{"formula": "In2NP", "sg": "Pmc2_1", "case": "(110)-oriented surface, 6.6 Å thick film", "xc": "PBEsol", "mean distance to the nearest neighbour [Å]": 2.183, "distance between the film's outermost nuclei [Å]": 5.544, "shortest distance between two atoms [Å]": 2.043}
{"formula": "Sn9Pb3O16", "sg": "C222", "xc": "PBEsol", "transverse speed of sound in a polycrystal [km/s]": 1.469, "elastic Debye temperature [K]": 190.1}
{"formula": "ordered Sn0.5Ge0.5S", "sg": "Pmc2_1", "case": "free-standing 2D crystal, 4-layer slab", "xc": "LDA", "remark": "doubtful", "electron affinity [eV]": 4.89}
{"formula": "Cd4Se2TeS", "sg": "Pm", "xc": "PBE", "energy of mixing from Cd2SeTe and Cd2SeS in the R3m structure [meV/atom]": 10.02}